Calculated properties

Mo4Bi2BaO16 (C2/c, #15) by DFT-HSE06 → computed lowest direct bandgap 3.91 eV